DFT results

optB88-vdW//rev-vdW-DF2 run on the reaction N2* → 2 N* on Si-terminated tetragonal MoSi2(112) (remark: the same calculation in rev-vdW-DF2 missed its lab check; the surface itself rearranges) finished: activation barrier from the adsorbed reactant = 1.05 eV, energy of the transition state relative to the gas-phase reactant = 0.89 eV